{"formula": "platinum monogermanide (PtGe)", "sg": "P3m1", "expt.": "PtGe (B31, Pnma): band gap = 0 eV (a metal, no gap)", "xc": "LAK", "calculated band gap [eV]": 0.00}
{"formula": "potassium metatitanate (K2TiO3)", "sg": "Imm2", "xc": "revM06", "calculated band gap [eV]": 7.07}
{"formula": "BeAg2SiTe4", "sg": "I-42m", "xc": "DFT-PBEsol", "remark": "doubtful: the gap is so narrow that the bands may be crossed or inverted", "calculated band gap [eV]": 0.05}
{"formula": "Mg3Zn3S2Se4", "sg": "Cm", "case": "+2% strain along [010], no Poisson relaxation", "xc": "DFT-r2SCAN", "calculated band gap [eV]": 2.54}
{"formula": "InBi3Ta4O16", "sg": "P1", "xc": "r2SCAN+D3(BJ)-ATM", "calculated band gap [eV]": 3.37}
{"formula": "ordered AlSb0.25P0.75", "sg": "Amm2", "xc": "DFT-HSE06", "calculated band gap [eV]": 0.99}
{"formula": "SrBi2O4", "sg": "C2/m", "xc": "DFT-r2SCAN", "calculated band gap [eV]": 3.09}
{"formula": "Zn4InGaO7", "sg": "P63/mmc", "expt.": "Zn4InGaO7 (amorphous): optical gap = 2.85 eV (298 K, nominal target composition, film Zn content differs, Tauc plot)", "xc": "DD-r2SCANH", "calculated band gap [eV]": 3.75}
{"formula": "RuNiZnGa", "sg": "F-43m", "xc": "DFT-HSE06", "calculated band gap [eV]": 0.00}
{"formula": "ZnHfBi", "sg": "P4/nmm", "xc": "BEEF-vdW", "calculated band gap [eV]": 0.00}
{"formula": "Sr2CdO3", "sg": "I4/mmm", "case": "at p = 16 GPa", "xc": "B3PW91", "calculated band gap [eV]": 3.65}
{"formula": "Sb2AsS2", "sg": "C2/m", "case": "at p = 2 GPa", "xc": "HSE12s+SOC", "calculated band gap [eV]": 0.36}
{"formula": "Al3P2As", "sg": "C2/m", "xc": "HSE12", "calculated band gap [eV]": 1.26}
{"formula": "Sr2As2O2Te3", "sg": "C2/m", "xc": "GW (G0W0@r2SCAN)", "calculated band gap [eV]": 0.90}
{"formula": "CaPbSe2", "sg": "P4/mmm", "case": "in the SrPbSe2 lattice", "xc": "HSEsol", "calculated band gap [eV]": 1.23}
{"formula": "Ga5AlP6", "sg": "Pmm2", "xc": "DFT-HSE06", "calculated band gap [eV]": 2.26}